Calculated properties

tetragonal PbSn$_4$ (space group I4/m) / SOGGA / volume 26.7 Å³ per atom